crystal  symmetry  functional  n at 589 nm along the indicatrix axis 29° from the crystallographic c axis  index of refraction at 22° to the b-axis for a wavelength of 589 nm  principal refractive index at 589 nm (15° from a)
C₁₃H₁₃FN₂OS  P-1  r²SCAN+rVV10 shifted to the HSE06 gap  1.69  1.74  2.07